Calculated properties

BiCuOTe in P4/nmm, #129 / HSE06 / formation energy per atom -0.58 eV per atom
BaPt2Sn in P6_3/mmc, #194 / r²SCAN / formation energy per atom -0.80 eV per atom
KC3H in Imma, #74 / r²SCAN / formation energy per atom 0.06 eV per atom
CaWN2 in P-6m2, #187 / r²SCAN / formation energy per atom -1.07 eV per atom
K3Si2C12 in P-3m1, #164 / r²SCAN / formation energy per atom -0.03 eV per atom
Na2Ba3Bi2Zn2Zr2O7 in I4/mmm, #139 / r²SCAN / formation energy per atom -2.38 eV per atom
CsRb5Mg5Br2Cl14 in Cmc2_1, #36 / r2SCAN+rVV10 / formation energy per atom -2.26 eV per atom
BiSc2O3F3 in P31m, #157 / r2SCAN+rVV10 / formation energy per atom -3.37 eV per atom
Ca2Sc3HfO8 in Pmn2_1, #31 / r²SCAN / formation energy per atom -3.58 eV per atom
Cs3SeS4 in P-1 / r2SCAN+rVV10 / formation energy per atom -0.87 eV per atom
CsPd2Te3 in R-3m, #166 / r²SCAN / formation energy per atom -0.67 eV per atom
TlGa5(OH)6F12 in P-1, #2 / r²SCAN / formation energy per atom -2.10 eV per atom